Simulation summary

compound	symmetry	system	functional	result
La3GeN	P4/mbm	(100) surface, 7.0 Å film	r²SCAN	avg. NN distance r_NN 2.547 Å; film thickness t from the outermost nuclear positions 6.143 Å; shortest interatomic contact 2.231 Å
Mg7In2	P-31m	(10-10) surface, 9.5 Å film	r²SCAN	avg. NN distance r_NN 3.124 Å; film thickness t from the outermost nuclear positions 7.826 Å; shortest interatomic contact 3.116 Å
B2CPt2Th(100)	#139	7.6 Å film	r²SCAN	avg. NN distance r_NN 1.904 Å; film thickness t from the outermost nuclear positions 6.020 Å; shortest interatomic contact 1.491 Å
LaNiCu2	R3m	(11-20) surface, 8.2 Å film	r²SCAN	avg. NN distance r_NN 2.461 Å; film thickness t from the outermost nuclear positions 6.482 Å; shortest interatomic contact 2.350 Å
WRu2Zn	Fm-3m	(110) surface, 8.6 Å film	r²SCAN	avg. NN distance r_NN 2.529 Å; film thickness t from the outermost nuclear positions 7.135 Å; shortest interatomic contact 2.494 Å
Co2Ni3Al2	C2/m	(100) surface, 11.2 Å film	PBEsol	avg. NN distance r_NN 2.374 Å; film thickness t from the outermost nuclear positions 10.36 Å; shortest interatomic contact 2.270 Å
Ge4Pd2Sr3	-	film with its surfaces parallel to the (110) planes, about 8 Å thick (on the ordered crystal's own axes), with Cu for the outermost Pd	PBEsol	avg. NN distance r_NN 2.620 Å; distance between the outermost atomic planes 6.334 Å; distance from a substituted site to the nearest host atom in the film 2.351 Å
K2NiF4-type Ca2SiO4	I4/mmm	(100) surface, 5.3 Å film	HSE06	avg. NN distance r_NN 1.922 Å; film thickness t from the outermost nuclear positions 3.710 Å; shortest interatomic contact 1.695 Å